RuZrMo4N6 [P3m1] / PBE+rVV10L / DOS within ~0.4 eV of EF: 0.549 states/eV per atom
W3Mo5N8 [P-6m2] / r2SCAN / DOS within ~0.4 eV of EF: 0.363 states/eV per atom